{"compound": "tungsten disulfide (WS2)", "system": "2D sheet", "method": "HSE06 hybrid DFT", "theoretical largest spacing between adjacent energy levels near the Fermi level [eV]": 2.402, "theoretical gap between the highest occupied and lowest unoccupied levels [eV]": 2.402}
{"compound": "tetragonal magnesium manganite (MgMn2O4)", "space_group": "I41/a", "method": "mBJ", "remark": "not the ground state", "theoretical largest spacing between adjacent energy levels near the Fermi level [eV]": 1.760, "theoretical gap between the highest occupied and lowest unoccupied levels [eV]": 1.760}
{"compound": "Ta4Nb2CN5", "space_group": "Pm", "method": "WC", "average DOS within approximately ±0.4 eV of the Fermi level [states/eV per atom]": 0.138}
{"compound": "gallium antimonide (GaSb)", "system": "(100) slab, around 11 Å in thickness", "method": "vdW-DF-cx", "theoretical band gap [eV]": 0.00}
{"compound": "orthorhombic indium gallium aluminum phosphide InGa2AlP4", "space_group": "Amm2", "system": "neutral Al-on-In antisite defect (Al_In), relative to the pure elements, supercell of 32 atoms", "method": "PBEsol+D3(BJ)", "remark": "doubtful: it includes the strain energy of another functional's geometry", "formation enthalpy [eV]": -0.86}
{"compound": "MgZn3O4", "space_group": "Pm-3m", "method": "rigid-ion Morse (force field)", "Γ-point frequency of the computational cell's topmost phonon branch [cm^-1]": 669.2, "energy relative to the composition-weighted average of MgO and ZnO in their Fm-3m forms [meV per atom]": 2.578}
{"compound": "GeSc2Te4", "system": "Sb replacing Ge (Sb_Ge) in a sheet, substitution level 1/4", "method": "DFT (PBEsol)", "remark": "doubtful: the moment doesn't fit the electron count, so bands are partly filled on this k-mesh", "theoretical largest spacing between adjacent energy levels near the Fermi level [eV]": 0.424, "theoretical gap between the highest occupied and lowest unoccupied levels [eV]": 0.000}
{"compound": "Sb2SeTe2", "space_group": "R-3m", "system": "sheet, 3 layers", "method": "PBE+D3(BJ)", "remark": "doubtful", "VBM depth below vacuum [eV]": 4.54}